crystal	symmetry	case	functional	result
TiNbCo2Al10	I4/mmm	-	r²SCAN	formation energy per atom -0.4 eV per atom
BaPt3Ni2	P6/mmm	neutral Pt on the Ni site (PtNi), 36-atom supercell, elemental reference states	PET-OMat-S (machine-learned potential)	formation energy -0.1 eV